Computed values

Formula	Space group	Functional	N(EF) [per eV per atom]
Rb4NaCe3S8	R-3m, No. 166	r²SCAN+rVV10	0.92
In4Ga5Sn	P4/nmm	r2SCAN meta-GGA	0.42
Ca2NiCuP2	P-6m2, No. 187	r2SCAN meta-GGA	0.28
Ti6CrGa5	Immm, No. 71	r2SCAN meta-GGA	0.53
Sn3Ge2Te6	R-3m, No. 166	r²SCAN+rVV10	0.46
Y2Rh5AlB2	P4/mbm	r2SCAN meta-GGA	0.27
Y3Au	Pnma, No. 62	r2SCAN meta-GGA	0.95
FePdSb4	P2/m	r2SCAN meta-GGA	0.22